We ran HSE06 on a vacancy–C defect pair (V(N)–C(B)) in h-BN (at the measured lattice, charge -1, spin 1/2, about C1 symmetry, nucleus: B with 3 N at 1.42 to 1.47 Å, 2.42 Å from the atom with the most spin) (remark: this charge is never the stable one; in a test radical the isotropic part was over 25% off the all-electron value) and found that its smallest-magnitude principal value of the ¹¹B hyperfine tensor is 0.01 MHz, its principal ¹¹B hyperfine coupling constant with the second-largest absolute value is -2.43 MHz, its boron-11 HFC principal value (largest in magnitude) is 3.73 MHz and its part of the ¹¹B hyperfine constant a_iso due to core-electron spin polarization is -3.17 MHz.